Computed values

[r2SCAN+rVV10] C2H3CuO2 (P21/m): hole effective mass along the a axis = 1.6 m_e
[r2SCAN meta-GGA] Tutton salt Tl2Zn(SeO4)2·6H2O: hole effective mass at 20° from the c axis = 2.8 m_e, valence-band hole effective mass at an angle of 20° to the reciprocal axis a* = 5.8 m_e, hole effective mass along the b axis = 7.7 m_e
[r2SCAN+rVV10] C16H20O3 (P-1): hole effective mass at 13° from the c axis = 2.8 m_e, hole mass 3° off the (010) normal = 5.0 m_e, valence-band hole effective mass at an angle of 14° to the reciprocal axis a* = 12 m_e
[r2SCAN meta-GGA] SrTi4N6 (Cmcm): hole effective mass along the a axis = 0.69 m_e, hole effective mass along the b axis = 1.4 m_e, m_h* (∥ c) = 4.3 m_e
[r2SCAN+rVV10] UTeO5 (Pbcm): hole effective mass along the b axis = 1.6 m_e, hole effective mass along the a axis = 2.7 m_e, m_h* (∥ c) = 3.7 m_e
[r2SCAN meta-GGA] KMo2S4 (P2): hole effective mass along the a axis = 0.87 m_e, hole effective mass along the b axis = 3.2 m_e
[r2SCAN+rVV10] K5AsS4Cl2 (Amm2): hole effective mass along the b axis = 1.4 m_e, m_h* (∥ c) = 2.1 m_e
[r2SCAN+U] MnSnWO6 (P-31c): m* of holes parallel to the (001) plane = 2.7 m_e, m_h* (∥ c) = 5.6 m_e
[r2SCAN meta-GGA] CdGeIrO6 (P-31c): m* of holes parallel to the (001) plane = 3.5 m_e, m_h* (∥ c) = 3.4 m_e
[r2SCAN meta-GGA] NaSr2PuO6 (P21/c): hole effective mass at 6° from the c axis = 2.9 m_e, hole effective mass along the b axis = 6.7 m_e, valence-band hole effective mass at an angle of 6° to the reciprocal axis a* = 18 m_e
[r2SCAN+rVV10] Ba6AsSe3S2 (C2/m): effective hole mass 3° away from the [10−1] direction = 2.8 m_e, hole effective mass along the b axis = 4.0 m_e, effective hole mass 2° away from the [101] direction = 4.5 m_e
[r2SCAN+rVV10] C10H10Cl6N2O2U (P-1): effective mass of holes at 5° to the a-axis = 4.1 m_e, effective hole mass 18° away from the [01−1] direction = 19 m_e, hole mass 22° off the (010) normal = 24 m_e
[r2SCAN+rVV10] C3H9NO3S (P212121): m_h* (∥ c) = 2.7 m_e
[r2SCAN meta-GGA] Ag3CuF6 (R-3): m* of holes parallel to the (001) plane = 41 m_e, m_h* (∥ c) = 50 m_e
[r2SCAN+U] Bi6Zn3Fe4O24 (P-1): effective hole mass 15° away from the [01−1] direction = 5.7 m_e, valence-band hole effective mass at an angle of 6° to the reciprocal axis a* = 12 m_e, effective hole mass 7° away from the [011] direction = 16 m_e
[r2SCAN meta-GGA] TiSn9O20 (C2/m): hole effective mass at 24° from the c axis = 1.5 m_e, hole effective mass along the b axis = 1.5 m_e, effective hole mass 2° away from the [101] direction = 2.0 m_e
[r2SCAN+rVV10] PbSnH2Cl8 (C2/m): m_h* (∥ c) = 0.55 m_e, hole effective mass along the b axis = 4.1 m_e, m_h* normal to the bc plane = 30 m_e
[r2SCAN meta-GGA] Cu2SiTe2Se (Cmc21): hole effective mass along the a axis = 0.48 m_e, hole effective mass along the b axis = 0.66 m_e, m_h* (∥ c) = 0.84 m_e
[r2SCAN+rVV10] HgV2O2F8 (P-1): effective mass of holes at 15° to the a-axis = 2.9 m_e, m_h* (13° from b) = 6.1 m_e, m_h at 3° to the (001) plane normal = 28 m_e
[r2SCAN+rVV10] FrAgPaS3 (Cmcm): hole effective mass along the a axis = 40 m_e
[r2SCAN+rVV10] C38H30N2O2 (P-1): hole mass 14° off the (010) normal = 5.2 m_e, effective hole mass 13° away from the [111] direction = 8.4 m_e, effective hole mass 32° away from the [11−1] direction = 44 m_e
[r2SCAN+rVV10] Au2TlP (I-42d): m* of holes parallel to the (001) plane = 0.49 m_e, m_h* (∥ c) = 4.7 m_e
[r2SCAN meta-GGA] FrAm(SeO4)2 (P-1): hole effective mass along the b axis = 3.9 m_e
[r2SCAN+rVV10] C16H15N2O3P (P-1): effective hole mass 11° away from the [10−1] direction = 8.7 m_e, hole mass 8° off the (010) normal = 17 m_e, effective hole mass 23° away from the [101] direction = 33 m_e